We ran r2SCAN+rVV10 on Tm2GeTe4 in Pc and found that its ρ_calc is 6.97 g/cm³ and its energy relative to competing phases is 20 meV/atom.

We ran r2SCAN+rVV10 on Th4AuAs3 (thorium gold arsenide) in Pm-3m and found that its ρ_calc is 10.26 g/cm³, its energy relative to competing phases is 22 meV/atom, its atomization energy per atom is 6.14 eV per atom and its electronic DOS g(EF) is 0.70 per eV per atom.

We ran r2SCAN on ScGaSiO5 in P2_1/c and found that its ρ_calc is 3.96 g/cm³, its energy relative to competing phases is 36 meV/atom and its atomization energy per atom is 6.20 eV per atom.

We ran r2SCAN+rVV10 on Ni2GeTe5 in Pm and found that its ρ_calc is 7.13 g/cm³, its energy relative to competing phases is 36 meV/atom, its atomization energy per atom is 3.47 eV per atom and its electronic DOS g(EF) is 0.46 per eV per atom.

We ran r2SCAN on In2HfO5 (indium hafnium oxide) in P2_1/c and found that its ρ_calc is 8.09 g/cm³, its energy relative to competing phases is 66 meV/atom and its atomization energy per atom is 5.69 eV per atom.

When CoC in Cmcm is calculated with r2SCAN+rVV10, the ρ_calc is 7.20 g/cm³, the energy relative to competing phases is 671 meV/atom, the atomization energy per atom is 5.68 eV per atom and the electronic DOS g(EF) is 0.37 per eV per atom.

We ran r2SCAN on Zn2GeO3 in P-1 and found that its ρ_calc is 5.07 g/cm³, its energy relative to competing phases is 51 meV/atom and its atomization energy per atom is 4.08 eV per atom.

We ran r2SCAN+rVV10 on IrZn2Sb in P-3m1 and found that its ρ_calc is 10.48 g/cm³, its atomization energy per atom is 3.54 eV per atom and its electronic DOS g(EF) is 0.257 per eV per atom.

When AuSbTe3 in R-3m is calculated with r2SCAN+rVV10, the ρ_calc is 8.21 g/cm³, the energy relative to competing phases is 17 meV/atom, the atomization energy per atom is 2.91 eV per atom and the electronic DOS g(EF) is 0.30 per eV per atom.

We ran r2SCAN on Ag2IrWO6 (silver iridium tungsten oxide) in P2_1/m and found that its ρ_calc is 8.58 g/cm³, its energy relative to competing phases is 113 meV/atom and its atomization energy per atom is 4.95 eV per atom.

We ran r2SCAN on NbMn6Al6Si8 (niobium manganese aluminum silicide) in C2 and found that its ρ_calc is 4.98 g/cm³, its energy relative to competing phases is 102 meV/atom, its atomization energy per atom is 4.28 eV per atom and its electronic DOS g(EF) is 0.16 per eV per atom.

When Mg9Nb7O24 (magnesium niobium oxide) in R3 is calculated with r2SCAN, the ρ_calc is 4.74 g/cm³, the energy relative to competing phases is 90 meV/atom, the atomization energy per atom is 6.07 eV per atom and the electronic DOS g(EF) is 0.16 per eV per atom.

When Ca4HfAs4 (calcium hafnium arsenide) in C2/m is calculated with r2SCAN, the ρ_calc is 4.59 g/cm³, the atomization energy per atom is 4.21 eV per atom and the electronic DOS g(EF) is 0.018 per eV per atom.

We ran r2SCAN on AlPO4 in P4_2/mmc and found that its ρ_calc is 1.93 g/cm³, its energy relative to competing phases is 318 meV/atom and its atomization energy per atom is 5.60 eV per atom. Measurements on AlPO4 (phase not stated) find a density of 2566 kg/m³ (298 K).

When MgSc2GaTiN5 in P3m1 is calculated with r2SCAN, the ρ_calc is 4.46 g/cm³, the energy relative to competing phases is 88 meV/atom and the atomization energy per atom is 5.66 eV per atom.

When GeSiSe4 in Pmna is calculated with r2SCAN+rVV10, the ρ_calc is 4.35 g/cm³, the energy relative to competing phases is 13 meV/atom and the atomization energy per atom is 3.67 eV per atom.